First-principles data

Task: estimate the HSE06 result for Sc4ZrAu intermetallic (P4/mmm, No. 123).
Answer: calculated band-gap energy 0.00 eV

Q: What does PET-OMat-S (machine-learned potential) give for CoMn7B4 (cobalt manganese boride) (Amm2, No. 38)?
A: The V/N is 8.8 Å^3/atom.

Q: What does HSE06 give for Co3Si (cobalt silicide) (P63/mmc, No. 194) (-1.5% axial strain in the [1-100] direction)?
A: The electronic DOS in a window of about ±0.2 eV centered on the Fermi energy is 0.477 states/eV per atom, the strain energy E_s is 2.923 meV per atom and the uniaxial stress σ (positive in tension) is -6.406 GPa.

Q: What does HSE06 give for Ge2N2O (Cmc21, No. 36)?
A: The maximum first-shell bond length around nitrogen is 1.828 angstrom.

Task: estimate the HSE06+D3 result for C4H4Cl2 (P-1, No. 2).
Answer: lattice parameter a 4.217 angstrom, length of lattice vector b 5.564 angstrom, c 11.93 angstrom, theoretical density 1.470 g cm⁻³, average nearest-neighbor distance 1.209 angstrom and shortest H nearest-neighbour distance 1.081 angstrom

Task: estimate the PBEsol result for RuFe3Al4 intermetallic (P4/mmm, No. 123).
Answer: E_form -0.41 eV/atom

Task: estimate the PET-OMAD-S (machine-learned potential) result for Na4Ga3Ge (Pmm2).
Answer: V/N 25.7 Å^3/atom

Q: What does r2SCAN give for Ba2Pb4HfO8 (barium lead hafnium oxide) (I4/mmm, No. 139) (at a pressure of 3 GPa)?
A: The calculated smallest direct gap is 1.215 eV.

Q: What does WC give for L12 Cu3Ag (Pm-3m, No. 221) (remark: doubtful)?
A: The Fermi-surface average of v_F is 8.437 10⁵ m/s.

Q: What does HSE06+D3 give for tin(IV) fluoride (C2/c, No. 15)?
A: The calculated smallest direct gap is 4.854 eV and the direction-averaged hole mass m_h (harmonic mean) is 1.728 m_0.

Task: estimate the optB86b-vdW result for LaIr2Ga2 intermetallic (I4/mmm, No. 139) (remark: doubtful: it includes the strain energy of another functional's geometry).
Answer: E_form -0.73 eV/atom

Q: What does TASK give for Rb2Sn2AsBi (P3m1, No. 156)?
A: The electron effective mass m* is 0.28 m_0.

Q: What does optB88-vdW give for Ti5Ni6Al (Immm) (remark: doubtful: it includes the strain energy of another functional's geometry)?
A: The E_form is -0.44 eV/atom.

Task: estimate the HSE06 result for K2CdCl2Br2 (I4/mmm, No. 139).
Answer: calculated band-gap energy 4.08 eV

Task: estimate the HSE06 result for Co2Pd2Ni3 (Cm).
Answer: magnetization M 1.04 μB per atom

Q: What does HSE06+D3 give for ZrSnPtS6 (zirconium tin platinum sulfide) (P3m1, No. 156) (+0.5% (0001) biaxial strain)?
A: The lattice parameter a is 3.623 angstrom, the c is 17.23 angstrom, the theoretical density is 5.064 g cm⁻³, the average nearest-neighbor distance is 2.497 angstrom, the shortest Sn nearest-neighbour distance is 2.550 angstrom and the maximum first-shell bond length around tin is 2.550 angstrom.

Task: estimate the ωB97X result for Ca3Lu3As2PS3 (Cm, No. 8).
Answer: calculated band-gap energy 5.26 eV

Task: estimate the PBEsol result for In3VO4 (indium vanadium oxide) (Imm2, No. 44) (remark: doubtful).
Answer: direction-averaged optical dielectric constant 9.914 and polarization-averaged long-wavelength refractive index 3.149

Q: What does SOGGA give for HgInPSe (R3m) (remark: without LO-TO splitting)?
A: The ω_max(Γ) is 304 1/cm.

Q: What does HSE06+D3 give for C12H12N2S2 (P-1, No. 2) (at a pressure of 3 GPa)?
A: The lattice parameter a is 6.396 angstrom, the length of lattice vector b is 6.910 angstrom, the c is 6.959 angstrom, the theoretical density is 1.659 g cm⁻³, the average nearest-neighbor distance is 1.186 angstrom and the average distance from the S site to the atoms in its nearest-neighbour shell is 1.744 angstrom.

Q: What does HSE06 give for BaPbCoGe2 (barium lead cobalt germanide) (I4mm, No. 107) (at the lattice parameters of BaPbRhGe2)?
A: The calculated band-gap energy is 0.00 eV.

Q: What does LAK give for Pb3ZnS2Se2 (P3m1, No. 156)?
A: The V/N is 33.3 Å^3/atom.

Q: What does PBEsol give for bcc iron (+3% equibiaxial strain in (110), other strain components zero)?
A: The average nearest-neighbor distance is 2.436 angstrom, the shortest Fe nearest-neighbour distance is 2.436 angstrom and the maximum first-shell bond length around iron is 2.484 angstrom.

Task: estimate the r2SCAN result for In2Al3As3P2 (Imm2).
Answer: V/N 23.9 Å^3/atom